First-principles data

When a Ga atom (bonded to 4 O at 1.80 to 1.88 Å) (the higher in coupling of 2 such) in gallium zinc oxide (amorphous, 5 Ga per 1 Zn) (defect-free, quenched sample 4) is calculated with r2SCAN with semicore states (remark: such values missed their lab check; a learned potential made the glass), the C_Q (e²qQ/h) of ⁷¹Ga is 29.5 MHz.